formula & symmetry & theory & volume after relaxation with a machine learning potential [Å^3/atom] & formation energy ΔE$_f$ with structures relaxed and evaluated by a machine-learned interatomic potential [eV per atom] & ML-potential decomposition energy (negative if stable, all structures relaxed with the same potential) [meV/atom] \\
\hline
CaLaNaSb$_2$ & P3m1 & the learned potential PET-MAD, at its own relaxed structure and not DFT's & 33.56 & -1.127 & 63 \\
ZrTiSiAs & P4/nmm & the learned potential PET-MAD, at its own relaxed structure and not DFT's & 17.34 & -0.922 & 146 \\
Ba$_4$Co$_2$Fe$_2$O$_9$ & P2 & the learned potential PET-OMATPES, at its own relaxed structure and not DFT's & 15.18 & -2.110 & 76 \\
GeMgRh & P4/nmm & the learned potential PET-MAD, at its own relaxed structure and not DFT's & 16.92 & -0.600 & 9 \\
CuNbS$_3$ & Cmcm & the learned potential PET-MAD, at its own relaxed structure and not DFT's & 20.62 & -0.817 & 68 \\
La3SbO4Cl & R3m & the learned potential PET-MAD, at its own relaxed structure and not DFT's & 20.99 & -3.171 & 52 \\
KRh2Te2 & I4/mmm & the learned potential PET-MAD, at its own relaxed structure and not DFT's & 25.28 & -0.570 & 42 \\
Na5Fe2Au3O10 & C2/m & the learned potential PET-OMATPES, at its own relaxed structure and not DFT's & 12.93 & -1.168 & 60 \\